r²SCAN run on C1 O3 Zr8 (C2/m), neutral C self-interstitial (Cᵢ), 36-atom cell finished: displacement d_max of the most displaced host atom = 0.148 angstrom
SG4 run on Rb2CdSn (Cmcm) finished: calculated Eg = 0.16 eV
LDA run on B3 Cs1 H8 (Cmcm), neutral H self-interstitial (Hᵢ), 72-atom cell, from the pure elements (remark: doubtful: it includes the strain energy of another functional's geometry) finished: formation enthalpy = 2.15 eV
mBEEF run on Cl5 Cs2 F1 Tc1 (I4mm) (remark: doubtful: the average over energy may be far from the value at the Fermi level itself, and can even change the other way) finished: density of states within about 0.4 eV of the Fermi energy = 0.895 states/eV per atom
mBEEF run on As1 N1 Ti2 (P6₃/mmc), Pb substituting for Ti (Pb_Ti), 1 in 16 (remark: doubtful: it includes the strain energy of another functional's geometry) finished: substitution energy = 6.88 eV
rev-vdW-DF2 run on Bi4 Se3 Te3 (Cm) finished: a-axis lattice constant = 7.434 angstrom, lattice constant b = 4.291 angstrom, lattice parameter c = 20.08 angstrom, D_calc = 7.606 g/cc, average nearest-neighbor distance ⟨dNN⟩ = 3.033 angstrom, average bond length from Se to its 3 closest atoms = 3.033 angstrom
r2SCAN+D3(BJ) run on Pd1 Pt5 Se12 (C2/m), As substituting for Se (As_Se) (site 4 of 4), 1 in 24 finished: density of states within about 0.4 eV of the Fermi energy = 0.178 states/eV per atom
r²SCAN run on Co4 Cu1 Ti1 (F-43m), neutral antisite Ti on the Cu sublattice (Ti_Cu), 24-atom cell (remark: doubtful) finished: mean outward displacement of first-shell atoms from the defect site = 0.030 angstrom, displacement d_max of the most displaced host atom = 0.117 angstrom
PBEsol run on B2 WMo, neutral W vacancy defect (Vac_W), 32-atom cell, W-rich finished: formation enthalpy = 3.17 eV
r²SCAN run on Co3 Ni2 Pt1 (I4₁/amd) finished: polycrystalline shear wave velocity = 3.038 km/s, θD from elastic constants = 446.1 K
r2SCAN+SOC run on Ag1 La1 Mg2 (F-43m), Au substituting for Mg (Au_Mg) (next to 4 Ag and 4 Mg), 1 in 16 (remark: doubtful: it includes the strain energy of another functional's geometry) finished: substitution energy = -0.33 eV
PBEsol run on Ge3 Si5 (I-42m), neutral antisite Ge on the Si sublattice (Ge_Si) (next to 3 Ge and 1 Si), 64-atom cell finished: calculated widest band gap in the vicinity of the Fermi level = 0.376 eV, calculated HOMO-LUMO gap = 0.376 eV
r²SCAN run on Al2 Ge1 La8 (C2/m), (001) face, 20.1 Å film finished: surface energy = 0.86 J m-2
PET-OMAD-S (machine-learned potential) run on Ba1 P2 Zr1 (R-3m) finished: heat of formation = -1.17 eV/atom
SevenNet-l3i5+D3(BJ) (machine-learned potential) run on S3 Sb4 Se3 (P2₁/m), neutral Sb vacancy defect (Vac_Sb) (next to 5 S and 1 Se), 40-atom cell, from the pure elements finished: formation enthalpy = 1.76 eV
HSE06 run on Au1 Cu1 Ni2 (I-4m2), (100) face, 5.5 Å film (remark: doubtful) finished: work function φ = 4.28 eV